Calculated properties

formula  space group  system  theory  calculated Eg [eV]  experiment
Cs2Sb  Pnma  on the r2SCAN+rVV10 structure  HISS  1.0  -
Ba2TiGe2O8  Cmm2  -  B3LYP  5.8  -
2-MnP4  P-1  geometry: r2SCAN  HISS  2.0  MnP4 (monoclinic 8-layer (8L), C2/c): band gap 0.28 eV (single crystal, thermal gap, twice the resistivity activation energy, resistivity vs temperature)
K3B6O10Cl  R3m  geometry: r2SCAN  LC-ωPBE  12.6  -